Task: estimate the r2SCAN+rVV10 result for MoPt2S4SeTe (P1, no. 1).
Answer: heat of formation -0.42 eV atom⁻¹

Q: What does PBEsol give for AlMg3Zn (C2/m, no. 12)?
A: The heat of formation is 0.02 eV atom⁻¹.

Q: What does PBEsol give for dicalcium aluminate (Ima2, no. 46)?
A: The heat of formation is -3.12 eV atom⁻¹.
In the lab, Ca2Al2O5 (amorphous) shows a formation enthalpy of -695 kcal/mol (298 K, glass).

Q: What does r²SCAN give for C2V3 (Cmcm, no. 63)?
A: The heat of formation is -0.64 eV atom⁻¹.

Q: What does BEEF-vdW give for AlGa2NP2 (P3m1, no. 156)?
A: The heat of formation is -0.32 eV atom⁻¹.

Task: estimate the LDA result for Ag4CdGe2S7 (Cc, no. 9) (remark: doubtful: it includes the strain energy of another functional's geometry).
Answer: heat of formation -0.32 eV atom⁻¹

Task: estimate the PET-MAD-S 1.6 (machine-learned potential) result for AsIn2Sb (P4/nmm, no. 129).
Answer: heat of formation -0.05 eV atom⁻¹

Q: What does HSE06 give for AuBi2Ca (I4/mmm, no. 139) (remark: doubtful: it includes the strain energy of another functional's geometry)?
A: The heat of formation is -0.46 eV atom⁻¹.

Q: What does vdW-DF3-opt2 give for Cd2Mg2S5Zn (Cm, no. 8) (remark: doubtful: it includes the strain energy of another functional's geometry)?
A: The heat of formation is -1.08 eV atom⁻¹.

Task: estimate the r2SCAN+SOC result for Y2Pd5Si2 (P4/mmm).
Answer: heat of formation -0.98 eV atom⁻¹

Task: estimate the PBEsol result for scandium(III) selenide (P21/m, no. 11).
Answer: heat of formation -1.69 eV atom⁻¹

Q: What does WC give for KLi2Na2Rb3Te4 (Fmm2, no. 42) (remark: doubtful: it includes the strain energy of another functional's geometry)?
A: The heat of formation is -1.01 eV atom⁻¹.